Calculated properties

DFT-PBEsol run on Sr₅CdO₆ (No. 12) finished: VRH shear modulus G = 51.45 GPa, VRH-averaged elastic modulus E = 131.4 GPa, polycrystalline Poisson's ratio ν (Hill average) = 0.277, longitudinal acoustic velocity (polycrystalline average) = 5.481 km s⁻¹, polycrystalline shear wave velocity = 3.042 km s⁻¹
PET-OMAD-S (machine-learned potential) run on MgBeHg₂S₄ (No. 121) finished: VRH shear modulus G = 22.45 GPa, VRH-averaged elastic modulus E = 60.36 GPa, elastic stiffness constant C11 = 87.37 GPa, elastic stiffness constant C12 = 55.49 GPa, elastic stiffness constant C13 = 55.54 GPa, elastic stiffness constant C33 = 76.27 GPa
PBEsol+D3(BJ) run on Mg₃HgSe₄ (No. 215) finished: VRH shear modulus G = 12.79 GPa, VRH-averaged elastic modulus E = 35.44 GPa, elastic stiffness constant C11 = 60.50 GPa, elastic stiffness constant C12 = 46.86 GPa, elastic stiffness constant C44 = 19.46 GPa
DFT-PBEsol run on LiC₂Se₂ (No. 12) finished: VRH shear modulus G = 4.85 GPa, VRH-averaged elastic modulus E = 13.27 GPa, polycrystalline Poisson's ratio ν (Hill average) = 0.367, longitudinal acoustic velocity (polycrystalline average) = 2.738 km s⁻¹, polycrystalline shear wave velocity = 1.254 km s⁻¹, Debye temperature derived from elastic moduli = 154.2 K
PET-MAD-S 1.6 (machine-learned potential) run on Pd5In (P-6m2) finished: VRH shear modulus G = 40.60 GPa, VRH-averaged elastic modulus E = 111.2 GPa, elastic stiffness constant C11 = 170.7 GPa, elastic stiffness constant C12 = 114.4 GPa, elastic stiffness constant C13 = 119.4 GPa, elastic stiffness constant C33 = 264.3 GPa
PET-OMat-S (machine-learned potential) run on Bi₃Sb₂Te (No. 164) (remark: doubtful: it relaxed to a cell whose proportions differ from the given one's by over 8%) finished: VRH shear modulus G = 16.48 GPa, VRH-averaged elastic modulus E = 44.32 GPa, elastic stiffness constant C11 = 76.85 GPa, elastic stiffness constant C12 = 42.27 GPa, elastic stiffness constant C13 = 39.21 GPa, elastic stiffness constant C33 = 48.86 GPa
vdW-DF2 run on Cu₂SnBr₆ (No. 148) finished: VRH shear modulus G = 6.67 GPa, VRH-averaged elastic modulus E = 17.38 GPa, elastic stiffness constant C11 = 34.23 GPa, elastic stiffness constant C12 = 12.84 GPa, elastic stiffness constant C13 = 6.15 GPa, elastic stiffness constant C33 = 19.92 GPa
DFT-PBEsol run on AuBi₃O₆ (No. 10) finished: VRH shear modulus G = 28.73 GPa, VRH-averaged elastic modulus E = 77.82 GPa, polycrystalline Poisson's ratio ν (Hill average) = 0.354, longitudinal acoustic velocity (polycrystalline average) = 3.566 km s⁻¹, polycrystalline shear wave velocity = 1.694 km s⁻¹
rigid-ion Morse (force field) run on Ca4MgZnO6 (C2/m) finished: VRH shear modulus G = 59.36 GPa, VRH-averaged elastic modulus E = 154.7 GPa, highest phonon frequency at q = 0 for the cell used in the calculation = 630.4 cm^-1, E_mix (ref. Ca₂ZnO₃ and Ca₂MgO₃, both P3̄m1) = 0.222 meV atom⁻¹, polycrystalline Poisson's ratio ν (Hill average) = 0.303, longitudinal acoustic velocity (polycrystalline average) = 7.298 km s⁻¹
PET-OMAD-S+D3(BJ) (machine-learned potential) run on Y₂Se₂Te (No. 71) finished: VRH shear modulus G = 24.67 GPa, VRH-averaged elastic modulus E = 61.18 GPa, polycrystalline Poisson's ratio ν (Hill average) = 0.240, longitudinal acoustic velocity (polycrystalline average) = 3.687 km s⁻¹, polycrystalline shear wave velocity = 2.157 km s⁻¹, Debye temperature derived from elastic moduli = 231.7 K
PET-MAD-S 1.6 (machine-learned potential) run on Ba₂Cd₂Au₄ZnHg (No. 21) finished: VRH shear modulus G = 16.15 GPa, VRH-averaged elastic modulus E = 44.36 GPa, polycrystalline Poisson's ratio ν (Hill average) = 0.373, longitudinal acoustic velocity (polycrystalline average) = 2.791 km s⁻¹, polycrystalline shear wave velocity = 1.256 km s⁻¹, Debye temperature derived from elastic moduli = 143.9 K
GFN1-xTB (tight binding) run on Ga₃BP₄ (No. 25) finished: VRH shear modulus G = 44.09 GPa, VRH-averaged elastic modulus E = 111.9 GPa, polycrystalline Poisson's ratio ν (Hill average) = 0.269, empirical-model Hv = 6.657 GPa, longitudinal acoustic velocity (polycrystalline average) = 6.210 km s⁻¹, polycrystalline shear wave velocity = 3.490 km s⁻¹
PET-MAD-S 1.6+D3(BJ) (machine-learned potential) run on InGa4P5 (R3m) finished: VRH shear modulus G = 45.06 GPa, VRH-averaged elastic modulus E = 113.2 GPa, elastic stiffness constant C11 = 144.9 GPa, elastic stiffness constant C12 = 46.81 GPa, elastic stiffness constant C13 = 37.79 GPa, elastic stiffness constant C33 = 164.0 GPa
DFT-PBEsol run on PbCdSn₂S₄ (No. 12) finished: VRH shear modulus G = 25.37 GPa, VRH-averaged elastic modulus E = 66.42 GPa, polycrystalline Poisson's ratio ν (Hill average) = 0.309, longitudinal acoustic velocity (polycrystalline average) = 3.883 km s⁻¹, polycrystalline shear wave velocity = 2.041 km s⁻¹
MACE-MPA-0+D3(BJ) (machine-learned potential) run on AgHg2InSe3S (Cm) finished: VRH shear modulus G = 9.64 GPa, VRH-averaged elastic modulus E = 26.58 GPa, highest phonon frequency at q = 0 for the cell used in the calculation = 277.8 cm^-1, E_mix (ref. AgHg₂InS₄ and AgHg₂InSe₄, both I4̄2m) = 1.746 meV atom⁻¹, polycrystalline Poisson's ratio ν (Hill average) = 0.378, longitudinal acoustic velocity (polycrystalline average) = 2.716 km s⁻¹
SevenNet-l3i5 (machine-learned potential) run on InGa4Sb5 (I-4m2) finished: VRH shear modulus G = 15.99 GPa, VRH-averaged elastic modulus E = 39.80 GPa, elastic stiffness constant C11 = 50.32 GPa, elastic stiffness constant C12 = 10.11 GPa, elastic stiffness constant C13 = 17.72 GPa, elastic stiffness constant C33 = 41.69 GPa
PET-OMat-S (machine-learned potential) run on SrCaSe₆ (No. 81) finished: VRH shear modulus G = 18.74 GPa, VRH-averaged elastic modulus E = 48.06 GPa, elastic stiffness constant C11 = 61.08 GPa, elastic stiffness constant C12 = 42.72 GPa, elastic stiffness constant C13 = 16.25 GPa, elastic stiffness constant C33 = 62.07 GPa
SevenNet-0 (machine-learned potential) run on Cs₂Li₄BiSb (No. 25) finished: VRH shear modulus G = 9.06 GPa, VRH-averaged elastic modulus E = 21.84 GPa, highest phonon frequency at q = 0 for the cell used in the calculation = 363.6 cm^-1, E_mix (ref. CsLi₂Sb and CsLi₂Bi, both Pmmn) = 2.414 meV atom⁻¹, polycrystalline Poisson's ratio ν (Hill average) = 0.206, longitudinal acoustic velocity (polycrystalline average) = 2.463 km s⁻¹
PET-MAD-S 1.6 (machine-learned potential) run on Ba₃NF₃ (No. 11) finished: VRH shear modulus G = 22.83 GPa, VRH-averaged elastic modulus E = 58.72 GPa, polycrystalline Poisson's ratio ν (Hill average) = 0.286, longitudinal acoustic velocity (polycrystalline average) = 3.907 km s⁻¹, polycrystalline shear wave velocity = 2.139 km s⁻¹, Debye temperature derived from elastic moduli = 249.8 K
PET-OMat-S (machine-learned potential) run on HfVGa (No. 129) finished: VRH shear modulus G = 45.09 GPa, VRH-averaged elastic modulus E = 121.8 GPa, elastic stiffness constant C11 = 153.5 GPa, elastic stiffness constant C12 = 144.0 GPa, elastic stiffness constant C13 = 93.69 GPa, elastic stiffness constant C33 = 258.7 GPa
DFT (r2SCAN) run on SnSi₇ (No. 146) finished: VRH shear modulus G = 63.16 GPa, VRH-averaged elastic modulus E = 150.4 GPa, elastic stiffness constant C11 = 166.0 GPa, elastic stiffness constant C12 = 36.14 GPa, elastic stiffness constant C13 = 45.32 GPa, elastic stiffness constant C33 = 144.7 GPa
MACE-MPA-0 (machine-learned potential) run on InAsO₄ (No. 82) finished: VRH shear modulus G = 12.08 GPa, VRH-averaged elastic modulus E = 30.84 GPa, elastic stiffness constant C11 = 42.72 GPa, elastic stiffness constant C12 = 3.39 GPa, elastic stiffness constant C13 = 20.79 GPa, elastic stiffness constant C33 = 34.02 GPa
DFT-PBEsol run on Ga₅SbAs₄ (No. 119) finished: VRH shear modulus G = 39.70 GPa, VRH-averaged elastic modulus E = 98.85 GPa, elastic stiffness constant C11 = 125.2 GPa, elastic stiffness constant C12 = 22.85 GPa, elastic stiffness constant C13 = 46.08 GPa, elastic stiffness constant C33 = 101.4 GPa
DFT-PBEsol run on In₆AlAs₇ (No. 160) finished: VRH shear modulus G = 27.66 GPa, VRH-averaged elastic modulus E = 71.50 GPa, elastic stiffness constant C11 = 99.72 GPa, elastic stiffness constant C12 = 39.26 GPa, elastic stiffness constant C13 = 32.85 GPa, elastic stiffness constant C33 = 107.5 GPa
SevenNet-0 (machine-learned potential) run on Ta₂TiB₆ (No. 191) finished: VRH shear modulus G = 97.69 GPa, VRH-averaged elastic modulus E = 265.1 GPa, elastic stiffness constant C11 = 481.1 GPa, elastic stiffness constant C12 = 285.9 GPa, elastic stiffness constant C13 = 204.7 GPa, elastic stiffness constant C33 = 441.5 GPa
DFT-PBEsol run on CuIrNi2Al4 (Pmm2) finished: VRH shear modulus G = 75.72 GPa, VRH-averaged elastic modulus E = 199.1 GPa, polycrystalline Poisson's ratio ν (Hill average) = 0.315, longitudinal acoustic velocity (polycrystalline average) = 5.916 km s⁻¹, polycrystalline shear wave velocity = 3.075 km s⁻¹, Debye temperature derived from elastic moduli = 441.8 K
PET-MAD-S 1.6 (machine-learned potential) run on Ru₂CuAl₃ (No. 156) finished: VRH shear modulus G = 90.72 GPa, VRH-averaged elastic modulus E = 228.1 GPa, elastic stiffness constant C11 = 289.6 GPa, elastic stiffness constant C12 = 95.50 GPa, elastic stiffness constant C13 = 81.24 GPa, elastic stiffness constant C33 = 315.2 GPa
DFT (r2SCAN) run on CuPt-ordered Ga₂PAs (No. 160) finished: VRH shear modulus G = 52.98 GPa, VRH-averaged elastic modulus E = 130.4 GPa, elastic stiffness constant C11 = 160.7 GPa, elastic stiffness constant C12 = 45.56 GPa, elastic stiffness constant C13 = 36.30 GPa
PET-OMAD-S (machine-learned potential) run on cotunnite-type CaH₂ (No. 62) finished: VRH shear modulus G = 31.93 GPa, VRH-averaged elastic modulus E = 78.38 GPa, polycrystalline Poisson's ratio ν (Hill average) = 0.227, longitudinal acoustic velocity (polycrystalline average) = 6.650 km s⁻¹, polycrystalline shear wave velocity = 3.950 km s⁻¹, Debye temperature derived from elastic moduli = 578.9 K
MACE-MPA-0 (machine-learned potential) run on PbGeO₄ (No. 14) finished: VRH shear modulus G = 70.34 GPa, VRH-averaged elastic modulus E = 184.9 GPa, highest phonon frequency at q = 0 for the cell used in the calculation = 646.2 cm^-1, polycrystalline Poisson's ratio ν (Hill average) = 0.314, longitudinal acoustic velocity (polycrystalline average) = 5.503 km s⁻¹, polycrystalline shear wave velocity = 2.863 km s⁻¹
PET-MAD-S 1.6 (machine-learned potential) run on TlLaTe2 (R3m) finished: VRH shear modulus G = 11.55 GPa, VRH-averaged elastic modulus E = 30.14 GPa, elastic stiffness constant C11 = 44.60 GPa, elastic stiffness constant C12 = 17.38 GPa, elastic stiffness constant C13 = 16.98 GPa, elastic stiffness constant C33 = 40.47 GPa
MACE-MPA-0 (machine-learned potential) run on ZrWMo (I4mm) finished: VRH shear modulus G = 72.86 GPa, VRH-averaged elastic modulus E = 195.8 GPa, elastic stiffness constant C11 = 379.9 GPa, elastic stiffness constant C12 = 126.7 GPa, elastic stiffness constant C13 = 137.1 GPa, elastic stiffness constant C33 = 317.6 GPa